Crystal  Case  Theory  Remark  Φn(P away from electrode) − Φn(P toward electrode) [eV]
orthorhombic (Pca2_1) Hf₀.₅Zr₀.₅O₂(001) ferroelectric capacitor with Ti-terminated TiN(111) electrodes at zero bias  8 cation planes thick, ordered alloy, at -1% biaxial strain, rock-salt TiN strained to fit the film, abrupt single-domain model, polarization counted from cubic fluorite  PBEsol on r2SCAN+rVV10 geometries  the same calculation in r2SCAN+rVV10 missed its lab check; includes any change in the interface's bonding  0.08